Computed values

Formula & Symmetry & Case & Functional & Remark & Result \\
\hline
NH2 adsorbed on Ru(0001) precovered with 5.9 O per nm² & - & 1.02 nm² cell & rev-vdW-DF2 & - & Bader net charge Q$_{ads}$ -0.29 e; adsorption-induced work function shift Δφ -0.38 eV; upper end of the adsorbate's harmonic vibrational spectrum 3418 cm⁻¹ \\
nitrogen substituting for oxygen in amorphous InGaZnO$_4$ generated with a cooling rate of 3 K/ps & - & first shell of the O site before the defect is introduced: Ga at 1.87 Å, Zn at 2.06 Å, In at 2.12 Å & HSE06 & a learned potential made the glass; not checked against measurements, and a related check on crystals missed; a single hole may be bound too weakly; one site in one model & U_eff -0.28 eV \\
Si(100)-(2×1):H, one H per surface dimer atom & - & reaction Si-H* + SiHCl3 → Si-SiHCl2* + HCl (ligand exchange on a hydrogen-ended surface), 1.18 nm² slab cell & HSE06-D3(BJ)//r²SCAN+rVV10 & not checked against measurements & barrier height referenced to the adsorbed state 1.87 eV; E$_{TS}$ − E(separated reactants) 1.45 eV; activation energy of the reverse reaction starting from the adsorbed products 1.30 eV; maximum uphill energy along the full pathway through desorption, from any state to any later one 1.87 eV \\
gaseous SO2F⁻ & - & singlet, anion of: fluorodioxosulfur & ωB97X-D3(BJ) & - & harmonic vibrational wavenumber (mode 1 of 6, in increasing order) 358 cm⁻¹; harmonic vibrational wavenumber (mode 2 of 6, in increasing order) 386 cm⁻¹; harmonic vibrational wavenumber (mode 3 of 6, in increasing order) 527 cm⁻¹; harmonic vibrational wavenumber (mode 4 of 6, in increasing order) 605 cm⁻¹; harmonic vibrational wavenumber (mode 5 of 6, in increasing order) 1149 cm⁻¹; harmonic vibrational wavenumber (mode 6 of 6, in increasing order) 1250 cm⁻¹ \\
F-doped silicon oxide (SiOF) with 7 at.% F (amorphous Si$_{36}$F$_8$O$_{68}$ model) & - & one N2 molecule, at the migration bottleneck of one glass model, inside a ring with 11 Si and 11 O members, centred 2.09 Å from the nearest atom before gas insertion, tightest contact 2.66 Å from guest N to host O & r²SCAN+rVV10 & not checked against measurements; the glass is a bond-switching model & permeation barrier (highest point on the lowest-barrier path through the glass, relative to the free gas) 0.52 eV; activation energy for diffusion, from the most stable site to the top of the easiest path through the glass 0.78 eV; ΔZPE (permeation barrier) 0.04 eV \\
MgO & Fm-3m & Li on Mg's site next to a vacancy of Mg, in its lowest form at each charge & HSE06 & the supercell may bias an open shell's anisotropy; not checked against measurements & lowest (most negative or least positive) strain derivative of the formation energy among defect orientations, (001) biaxial tension, charge state -1, Fermi level at the valence band maximum -38 meV/%; max. slope of formation energy vs. (001) biaxial tensile strain across orientational variants of the defect, q = -1, E$_F$ = VBM -27 meV/%; rate of change of the formation energy with uniaxial-stress tensile strain along [110], q = -1, Fermi energy at the valence band edge, lowest value over orientations -22 meV/%; maximum strain derivative of the defect formation energy over orientations, uniaxial tension along [110], charge state -1, Fermi level at the VBM -4 meV/% \\
electron-impact cracking of HfF$_3$(OH) gas to HfF$_3$⁺ + OH + 2e⁻ & - & - & B2GP-PLYP-D3(BJ)//ωB97X-D3(BJ) & not checked against measurements & 0 K thermochemical threshold energy 13.85 eV \\
α-Al2O3 & R-3c & P on Al's site, charge -4, atom: O with 3 Al at 1.76 to 2.02 Å, 1 P at 1.81 Å and 1 O at 2.22 Å, 1.8 Å from the defect & r²SCAN & - & O Bader charge q (ground state) -1.65 e; O Bader charge variation ΔQ with respect to the perfect lattice 0.02 e \\
YPtAl & Pnma & r2SCAN structure, axes b < a < c & r²SCAN + Boltzmann transport with a constant relaxation time & this method missed its lab check on Hall coefficients for a constant mean free path; the mean Hall coefficient's sign depends on the scattering that is assumed & low-field ordinary Hall constant at 295 K for a field applied along the a direction (positive if hole-like) 4.24 ×10⁻¹⁰ m³/C; weak-field ordinary Hall coefficient at 295 K with the magnetic field along the b axis -2.95 ×10⁻¹⁰ m³/C; low-field ordinary Hall coefficient R$_H$ at 295 K for B ∥ c 4.22 ×10⁻¹⁰ m³/C; ordinary Hall coefficient R$_0$ in the weak-field limit at 295 K, averaged over directions (negative for electron-like carriers) 1.84 ×10⁻¹⁰ m³/C \\
gas-phase protolysis Ir(C2H4)2Cp + N2H4 → Ir(NH2NH)(C2H4)2 + CpH & - & - & ωB97X-D3(BJ) & - & entropy change of the reaction at 298 K and 1 bar 7.9 J/(mol K); zero-point energy difference (products minus reactants) -3.7 kJ/mol \\
Zr$_2$CuSi$_4$ & Cmcm & crystal structure from r2SCAN, cell edges c, a, b in order of increasing length & r²SCAN with spin–orbit coupling + Boltzmann transport with a constant mean free path & the same calculation in r2SCAN missed its lab check; a component's sign depends on the scattering that is assumed; so anisotropic that a polycrystal's value can lie far from the mean & low-field ordinary Hall constant at 295 K for a field applied along the a direction (positive if hole-like) 8.61 ×10⁻¹⁰ m³/C; weak-field ordinary Hall coefficient at 295 K with the magnetic field along the b axis 1.00 ×10⁻¹⁰ m³/C; low-field ordinary Hall coefficient R$_H$ at 295 K for B ∥ c 11.2 ×10⁻¹⁰ m³/C; ordinary Hall coefficient R$_0$ in the weak-field limit at 295 K, averaged over directions (negative for electron-like carriers) 6.94 ×10⁻¹⁰ m³/C \\
bare Rh(111) & - & Sn atom (in C6H18N3Sn; bonded to 3 N, and to Rh of the surface) of reacted Sn(NMe2)4 (split into C6H18N3Sn (on Rh) and C2H6N (on Rh)), coverage 1.01 per nm² & RPBE ΔSCF on r²SCAN+rVV10 geometries & its lab check passed, but had no case like this; its calibration, in a metal, may not carry over; other products may be lower & binding energy E$_b$ of the tin 3d5/2 level with respect to the Fermi energy after calibration to one experimental line 485.56 eV \\
O vacancy near where Al$_2$O$_3$ meets the cation-terminated (001) face of In$_{0.5}$Ga$_{0.5}$As & - & 2.0 Å into the amorphous Al2O3 from interface 1, the upper cation-terminated (001) face of In0.5Ga0.5As against Al2O3, total charge +1, reaction: H in the O vacancy → the vacancy + H on a nearby anion & HISS & one path at one site in one model; the reactants have a lower arrangement; the products have a lower arrangement; not checked against measurements & energy of reaction (final minus initial state) 0.41 eV \\
an O vacancy in amorphous Ga-Zn oxide (Ga:Zn = 1:5) & - & 150-atom sample no. 6, Fermi level at the conduction band minimum, against ½O2 & HISS & a learned potential made the glass; not checked against measurements; corrected for the glass's own relaxation & ΔE$_f$(min) + ΔE$_m$(long-range) for charge state +2 4.91 eV \\
aminated (001) surface of monoclinic HfO$_2$ with 3.8 bridging NH$_2$ and 3.8 bridging OH groups per nm² & - & C atom (in C2H3O2; bonded to 2 O and C) of reacted acetic acid (split into C2H3O2 (on Hf) and H (on N)), coverage = 0.95/nm2 & PBEsol ΔSCF on r²SCAN+rVV10 geometries & its lab check passed, but had no case like this; the surface is metastable, as it has a lower form; other products may be lower; less sure, as electrons probably drifted into a level that the hole pulls down & C 1s core-electron binding energy (CEBE) from the adsorbate-free substrate's vacuum level on a scale anchored to one measured line 292.99 eV \\
clean W(110) & - & C atom (bonded to 3 H and C) of intact adsorbed EtOH, coverage = 0.88/nm2 & RPBE ΔSCF on r²SCAN+rVV10 geometries & not checked against measurements & core-level C 1s binding-energy shift (relative to C bonded to 3 H and C in gaseous EtOH, after adding the adsorbate-free surface's work function) -0.77 eV \\
beta-Si3N4 & P63/m & Si on N's site, on the N site with 3 Si neighbours at a mean 1.74 Å, net spin 1 μB at charge 0 and 0 μB at charge -1, in a metastable form at charge 0 & r²SCAN & one charge is never the lowest (negative U); from an extrapolated curve; such barriers missed their lab check, and real ones can be far lower & ΔE$_b$ for hole capture, q = -1 (classical, from potential energy curves along the configuration coordinate) 0.34 eV \\
clean NiSi(010) (Pnma setting, b the shortest axis) & - & B atom (in BCl2; bonded to 2 Cl, and to 2 Si of the surface) of reacted BCl3 (split into BCl2 (on Ni and Si) and Cl (on Si)), coverage = 0.89/nm2 & RPBE ΔSCF on r²SCAN+rVV10 geometries & its lab check passed, but had no case like this; the thin slab distorts; the surface is metastable, as it has a lower form; other products may be lower & binding energy E$_b$ of the boron 1s level with respect to the Fermi energy after calibration to one experimental line 189.82 eV \\
polar orthorhombic (Pca21) HfO$_2$ with Sc on 3.12% of the cation sites and Ta on 3.12% of the cation sites & - & fully relaxed (zero stress), one Hf$_{30}$ScTaO$_{64}$ SQS realization, single ferroelectric domain, Voigt axes 1 ∥ long lattice vector and 3 ∥ P counted from fluorite & PBEsol & not checked against measurements & piezo coefficient d33 -1.9 pm/V; piezo coefficient d31 -2.8 pm/V; piezo coefficient d32 -1.9 pm/V; piezo coefficient d15 -2.7 pm/V; piezo coefficient d24 7.6 pm/V; d33,f piezo coefficient of a clamped thin film (c-axis direction) -3.41 pm/V \\
Al(CH$_3$)BrCl adspecies on the Al termination of Al$_3$Ta(110) & - & - & optB88-vdW//rev-vdW-DF2 & the same calculation in rev-vdW-DF2 missed its lab check & adsorption energy (negative values indicate binding) -2.04 eV; formation energy (reference states: Al(s), HBr(g), CH$_4$(g), HCl(g), H$_2$(g)) -3.80 eV \\
silicon vacancy near the interface between SiO$_2$ and Si$_{0.75}$Ge$_{0.25}$(001) strained to the Si lattice & - & 2.0 Å from interface 2 on the Si$_{0.75}$Ge$_{0.25}$ side, site with 4 Si neighbors & HSE06 & one site in one model; the carrier is trapped on other atoms nearby; this method missed its lab check & a$_{iso}$ (29Si, atom with the most spin, q = +1) -246.2 MHz \\
otherwise bare GaN(11$\bar{2}$0) & - & reaction H2(g) + C2H5* → H* + C2H6(g) (exchange with a surface group; the molecule's H atom bonds to the surface group's C atom, and the rest of the molecule stays on the surface) at a surface Ga atom, co-adsorbed H on an adjacent N, slab supercell with 1.14 nm² surface area per side & r²SCAN+rVV10 & - & R(H-C) in the transition-state geometry, new bond 1.53 Å; TS bond length of the H–H bond that is cleaved 0.98 Å; transition-state interatomic distance of the Ga–C bond broken in the reaction 2.15 Å; lower bound on ν$_{imag}$ at the transition state 1033 cm⁻¹ \\
reaction Ti(CH3CH(CH3)O)3(NH3)* → Ti(CH3CH(CH3)O)3* + NH3* on N/Ti-terminated TiN(100) & - & - & harmonic transition-state theory on optB88-vdW//rev-vdW-DF2 & the same calculation in rev-vdW-DF2 missed its lab check on barriers; the saddle is mainly another motion than the bond's breaking & lg(k$_{fwd}$/s⁻¹) at 200 °C 10.1; lg(k$_{fwd}$/s⁻¹) at 300 °C 10.6; lg(k$_{fwd}$/s⁻¹) at 400 °C 11.0; log10(k$_{rev}$/s⁻¹) at 300 °C, per site at unit coverages 10.0 \\
the gas-phase reaction Hf(OEt)4 + H2S → Hf(OEt)3(SH) + EtOH & - & - & ωB97M-V//PBE0-D3(BJ) & not checked against measurements; the saddle lies below the separated products; the barrier from the reactants' complex may be much higher & one-step barrier height in enthalpy at 298 K with respect to the free reactants 10.2 kJ/mol; one-step Gibbs free energy barrier at 298 K and 1 bar relative to the separated reactants 64 kJ/mol; one-step Gibbs free energy barrier at 500 K and 1 bar relative to the separated reactants 100 kJ/mol; one-step Gibbs free energy barrier at 700 K and 1 bar relative to the separated reactants 135 kJ/mol \\
gas-phase dissociation SiF2(OiPr)⁻ → SiF2⁻ + OiPr & - & - & ωB97M-V//ωB97X-D3(BJ) & not checked against measurements & dissociation energy D_0 4.70 eV \\
gas-phase reaction GeF4(OH2) → GeF4 + H2O & - & - & a collision-limit estimate on ωB97M-V//PBE0-D3(BJ) & not checked against measurements; at the collision or kT/h limit & common logarithm of an upper bound on the high-pressure-limit rate constant in s⁻¹ at 300 °C 13.1 \\
Ti–O cleavage reaction Ti(OH)$_3$–OSi(OH)$_3$ + HF + H$_3$O⁺ in water (titanium silicate cluster model) & - & with 3 extra waters treated explicitly, 1 mol L⁻¹ preassembled etchant, metal first coordinates the incoming group & LC-ωPBE-D3(BJ)/SMD//B3LYP-D4 & this method missed its lab check; in ωB97M-V/SMD it lies below a neighboring minimum, so is no barrier from that side; includes the metal's uptake of water; the metal may hold too few waters; forms with a further bridge, which can be much lower, were left out & Gibbs free energy of the first transition state (Ti-F bond formation and H transfer) relative to the separated reactants at 25 °C -4.6 kJ/mol \\
hydroxylated β-Ga2O3(010), with 5.8 terminal OH and 5.8 bridging OH per nm² & - & reaction O-H* + (O)2GaMe* → (O)3Ga* + CH4 (later ligand exchange; following O-H* + GaMe3 → O-GaMe2* + CH4 and then O-H* + O-GaMe2* → (O)2GaMe* + CH4; the grafted Ga is bonded to two O and two OH of the surface), 1.37 nm² cell & transition-state theory on r²SCAN+rVV10 & this method missed its lab check on barriers & log₁₀ of the first-order rate constant for barrier crossing at 100 °C, in s⁻¹ -6.8; log₁₀ of the first-order rate constant for barrier crossing at 200 °C, in s⁻¹ -2.7; log₁₀ of the first-order rate constant for barrier crossing at 300 °C, in s⁻¹ 0.0; log₁₀ of the first-order rate constant for barrier crossing at 400 °C, in s⁻¹ 1.9 \\
alpha-cristobalite SiO$_2$ (101) surface bearing 4.9 F per square nanometre & - & ligand transfer F* + AlCl3 → Cl* + AlFCl2, which hands Cl to a top Si atom (originally bonded to 3 O and 1 F), lateral cell area of 1.63 nm² & transition-state theory on HSE06-D3(BJ)//r²SCAN+rVV10 & r2SCAN+rVV10 missed its lab check on barriers; a higher saddle may lie on the way; the products lie above the transition state & log10 of the gas-surface reaction rate per open site in s⁻¹ at 1 Torr and 150 °C, gas phase as the initial state -2.0; log10 of the gas-surface reaction rate per open site in s⁻¹ at 1 Torr and 250 °C, gas phase as the initial state -1.5; log10 of the gas-surface reaction rate per open site in s⁻¹ at 1 Torr and 350 °C, gas phase as the initial state -1.1; common logarithm of the elementary-step rate constant in s⁻¹ at 150 °C, referenced to the adsorbed state 1.5; common logarithm of the elementary-step rate constant in s⁻¹ at 250 °C, referenced to the adsorbed state 3.5; common logarithm of the elementary-step rate constant in s⁻¹ at 350 °C, referenced to the adsorbed state 4.9 \\
amorphous gallium zinc oxide with an atomic Ga:Zn ratio of 1:1 & - & O atom (bonded to 1 Ga and 3 Zn at 1.93 to 2.06 Å), defect-free, melt-quenched sample 2 & HSE06 on r²SCAN geometries & such values missed their lab check; a learned potential made the glass & ¹⁷O QCC (C_Q) 2.26 MHz \\
InGaZnO4 (R3m) with Y on 25% of the In sites (3.1×10²¹ cm⁻³) & - & crystal with Ga and Zn in separate layers, periodic array of neutral dopants, at the undoped r2SCAN lattice, no spin-orbit coupling & LAK on r²SCAN geometries & not checked against measurements & doping-induced valence band edge shift (aligned at the host cores) -0.024 eV; retained spectral weight at the valence band maximum (VBM) 99 %; Y contribution to the valence band maximum 0.2 %; shift of the conduction band minimum on doping, referenced to the host atomic cores 0.295 eV; Bloch spectral weight of the CB edge 91 %; Y-projected weight of the conduction-band edge 1.9 % \\
ZnO & - & complex formed by a S-for-O substitution and a H interstitial defect (S$_\text{O}$–H$_\text{i}$), charge +1, atom: O with 1 H at 0.98 Å and 3 Zn at 2.03 to 2.07 Å, 1.0 Å from the defect & PBEsol ΔSCF on r²SCAN geometries & such values missed their lab check & O 1s XPS chemical shift relative to the defect-free host 1.88 eV \\